First-principles data

1. Ba2P2S6 (space group P-1): r2SCAN+rVV10 formation energy -1.39 eV/atom
2. PtRh2Os (space group I4/mmm, No. 139): DFT (r2SCAN) formation energy 0.04 eV/atom
3. Ag4Na20Ge7TeSe28 (space group P1, No. 1): HSEsol formation energy -0.81 eV/atom
4. Mg16Ca7LiF48 (space group P2, No. 3): DFT (r2SCAN) formation energy -3.82 eV/atom
5. Ti9H2 (space group R3m, No. 160), without spin polarization: DFT (r2SCAN) formation energy -0.11 eV/atom
6. La9C56 (space group C2/m, No. 12): r2SCAN+rVV10 formation energy -0.16 eV/atom
7. CdCu2SiS4 (space group P21/m, No. 11): r2SCAN+rVV10 formation energy -0.58 eV/atom
8. CsLaIr4Ge2Si2 (space group P4mm): DFT (r2SCAN) formation energy -0.61 eV/atom
9. Na3Bi4Te8 (space group P-3m1): r2SCAN+rVV10 formation energy -0.52 eV/atom
10. Al2Mg4Ca3SrLi2N8 (space group C2/m, No. 12): DFT (r2SCAN) formation energy -1.04 eV/atom
11. zinc antimony nitride (Zn2SbN3) (space group Imm2, No. 44): r2SCAN+rVV10 formation energy -0.01 eV/atom
12. calcium carbide (CaC2) (space group P-3m1, No. 164): r2SCAN+rVV10 formation energy -0.05 eV/atom; vs experimental value: CaC2 (C11, I4/mmm): formation enthalpy = -0.207 eV/atom (298 K)
13. Ti3Y2RbCsO10 (space group P-1, No. 2): DFT (r2SCAN) formation energy -3.27 eV/atom
14. niobium pentoxide (Nb2O5) (space group P4/n, No. 85): DFT (r2SCAN) formation energy -2.84 eV/atom; vs experimental value: Nb2O5 (phase not stated): formation enthalpy = -1905.8 kJ/mol
15. ReAsS (space group Pmn21): DFT (r2SCAN) formation energy -0.32 eV/atom
16. Nb5Ta2B4C4 (space group Immm, No. 71): DFT (r2SCAN) formation energy -0.76 eV/atom
17. Cd3Ti (space group P63/mmc, No. 194): DFT (r2SCAN) formation energy 0.03 eV/atom
18. Gd2Bi4O9 (space group I4/m): DFT (r2SCAN) formation energy -2.10 eV/atom
19. RbAg2AsS4 (space group P3121): r2SCAN+rVV10 formation energy -0.47 eV/atom
20. ZnThAsN (space group P63mc, No. 186): DFT (r2SCAN) formation energy -1.30 eV/atom
21. TlBa2F7 (space group P21/c): DFT (r2SCAN) formation energy -3.38 eV/atom
22. SnCs4S4 (space group P-43n, No. 218): r2SCAN+rVV10 formation energy -1.29 eV/atom
23. Ti5TcO12 (space group P-421m): DFT (r2SCAN) formation energy -3.04 eV/atom
24. HgNa4Te2 (space group P4/mmm, No. 123): r2SCAN+rVV10 formation energy -0.90 eV/atom